Compound & Space group & Case & Functional & Remark & Result & measured \\
\hline
Ca-Pt-Pd-Al compound Ca2PtPd3Al4 & P-4m2, #115 & - & r2SCAN & - & near-Fermi-level density of states (DOS, window half-width ≈ 0.4 eV) 0.450 states/eV per atom & - \\
Mg-Rh-Al compound Mg2RhAl3 & P6_3/mmc, #194 & - & PET-OMat-S (machine-learned potential) & - & cell volume per atom 17 A^3/atom & - \\
La3Rh9B2Sb & P-3m1 & - & r2SCAN & - & near-Fermi-level density of states (DOS, window half-width ≈ 0.4 eV) 0.648 states/eV per atom & - \\
MgLu2Ge2 & P4/mbm & (100) surface, 7.1 Å film & PET-OMAD-S (machine-learned potential) & - & surface energy 1.3 J m⁻² & - \\
(110)-oriented SrScAgSSe2 surface & Cmcm, #63 & 7.7 Å thick & r2SCAN & - & surface energy 0.6 J m⁻² & - \\
Ti4SnN2O & P-6m2, #187 & neutral missing Ti atom (v_Ti) (6-fold site), 32 atoms per supercell, pure elements as reference & LDA & doubtful: it includes the strain energy of another functional's geometry & formation energy 2.4 eV & - \\
tin zinc telluride (SnZnTe2) & P6_3mc, #186 & - & rVV10 & - & C33 35.48 GPa; C44 5.12 GPa; Poisson's ratio (Voigt–Reuss–Hill average) 0.312 & - \\
LiLuSeS & P1, #1 & - & HSE06 & - & formation energy -1.9 eV atom⁻¹ & - \\
CaNi2SiAs & I4mm & - & PET-OMat-S (machine-learned potential) & - & incompressibility 98 GPa & - \\
A15 elemental iron & Pm-3n, #223 & - & r2SCAN & - & near-Fermi-level density of states (DOS, window half-width ≈ 0.4 eV) 0.680 states/eV per atom; spin polarization P close to the Fermi level -62.74 %; largest on-site spin moment 2.828 Bohr magnetons & Fe (fcc, Fm-3m): ordered moment = 0.7 μB (for Fe, metastable fcc phase) \\
gold silver antimonide (AuAgSb) & F-43m, #216 & (110) face, 4.5 Å thick & HSEsol & doubtful & work function φ 4.9 eV & - \\
scandium sulfide (Sc2S) & P4/nmm, #129 & (101) face, 10.1 Å thick & MS-PBEl & - & near-Fermi-level density of states (DOS, window half-width ≈ 0.2 eV) 0.885 states/eV per atom & - \\